When RbNaSrBr₄ [P2₁/m] is calculated with r²SCAN+SOC, the valence-band spin-splitting energy is 0.00 meV, the linear-in-k valence-band spin-splitting parameter is 0.00 eV Å, the SOC-induced conduction-band spin splitting is 0.00 meV and the spin-splitting coefficient α for conduction electrons is 0.00 eV Å.

When C₂₀H₂₈S₄ [P1̄] is calculated with r²SCAN+SOC, the valence-band spin-splitting energy is 0.00 meV, the linear-in-k valence-band spin-splitting parameter is 0.00 eV Å, the SOC-induced conduction-band spin splitting is 0.00 meV and the spin-splitting coefficient α for conduction electrons is 0.00 eV Å.

We ran r²SCAN+SOC on K₂Au₂ThTe₄ [C2/m] and found that its valence-band spin-splitting energy is 0.00 meV, its linear-in-k valence-band spin-splitting parameter is 0.00 eV Å, its SOC-induced conduction-band spin splitting is 0.00 meV and its spin-splitting coefficient α for conduction electrons is 0.00 eV Å.

We ran r²SCAN+SOC on SrTiO₃ [P4mm] and found that its valence-band spin-splitting energy is 0.00 meV and its SOC-induced conduction-band spin splitting is 0.00 meV.

We ran r²SCAN+SOC on K₄BiF [Cmcm] and found that its valence-band spin-splitting energy is 0.00 meV, its linear-in-k valence-band spin-splitting parameter is 0.00 eV Å, its SOC-induced conduction-band spin splitting is 0.00 meV and its spin-splitting coefficient α for conduction electrons is 0.00 eV Å.

We ran r²SCAN+SOC on KBaHI2 [P4/nmm] and found that its valence-band spin-splitting energy is 0.00 meV, its linear-in-k valence-band spin-splitting parameter is 0.00 eV Å, its SOC-induced conduction-band spin splitting is 0.00 meV and its spin-splitting coefficient α for conduction electrons is 0.00 eV Å.

We ran r²SCAN+SOC on RbPaGeO₅ [C2/c] and found that its valence-band spin-splitting energy is 0.00 meV, its linear-in-k valence-band spin-splitting parameter is 0.00 eV Å, its SOC-induced conduction-band spin splitting is 0.00 meV and its spin-splitting coefficient α for conduction electrons is 0.00 eV Å.

We ran r²SCAN+SOC on C₁₂H₁₂Cl₂N₄O₄Pd [Cc] and found that its valence-band spin-splitting energy is 8 meV, its linear-in-k valence-band spin-splitting parameter is 0.05 eV Å and its SOC-induced conduction-band spin splitting is 0.00 meV.

When Cu6Zn3As4S12 [R3] is calculated with r²SCAN+SOC, the valence-band spin-splitting energy is 0.00 meV, the linear-in-k valence-band spin-splitting parameter is 0.09 eV Å and the SOC-induced conduction-band spin splitting is 4 meV.

We ran r²SCAN+SOC on CsGaCl₄ [Pnma] and found that its valence-band spin-splitting energy is 0.00 meV, its linear-in-k valence-band spin-splitting parameter is 0.00 eV Å, its SOC-induced conduction-band spin splitting is 0.00 meV and its spin-splitting coefficient α for conduction electrons is 0.00 eV Å.

When Sr₃GaP₃ [Cmce] is calculated with r²SCAN+SOC, the valence-band spin-splitting energy is 0.00 meV, the linear-in-k valence-band spin-splitting parameter is 0.00 eV Å, the SOC-induced conduction-band spin splitting is 0.00 meV and the spin-splitting coefficient α for conduction electrons is 0.00 eV Å.

When Na2PHS4 [Pmn21] is calculated with r²SCAN+SOC, the valence-band spin-splitting energy is 0.00 meV and the SOC-induced conduction-band spin splitting is 0.00 meV.

We ran r²SCAN+SOC on Sr₆N₂Te₃ [I4/mmm] and found that its valence-band spin-splitting energy is 0.00 meV, its linear-in-k valence-band spin-splitting parameter is 0.00 eV Å, its SOC-induced conduction-band spin splitting is 0.00 meV and its spin-splitting coefficient α for conduction electrons is 0.00 eV Å.

When PbScO(AsO4) [C2/c] is calculated with r²SCAN+SOC, the valence-band spin-splitting energy is 0.00 meV, the linear-in-k valence-band spin-splitting parameter is 0.00 eV Å, the SOC-induced conduction-band spin splitting is 0.00 meV and the spin-splitting coefficient α for conduction electrons is 0.00 eV Å.

When CsBiIn₂Cl₆ [R3] is calculated with r²SCAN+SOC, the valence-band spin-splitting energy is 14 meV, the SOC-induced conduction-band spin splitting is 130 meV and the spin-splitting coefficient α for conduction electrons is 0.49 eV Å.

We ran r²SCAN+SOC on TlBiZn2Cl8 [R-3] and found that its valence-band spin-splitting energy is 0.00 meV, its linear-in-k valence-band spin-splitting parameter is 0.00 eV Å, its SOC-induced conduction-band spin splitting is 0.00 meV and its spin-splitting coefficient α for conduction electrons is 0.00 eV Å.